DFT results

1. InSiS3 in R-3: r2SCAN+rVV10 V/N 22 A^3/atom
2. Sr3Al2O6 in Cm: r²SCAN V/N 17 A^3/atom